Task: estimate the ωB97M-V//PBE0-D3(BJ) result for the gas-phase reaction CH3CHNH → CH2CHNH + H (remark: not checked against measurements).
Answer: reaction enthalpy at 298 K 382.8 kJ/mol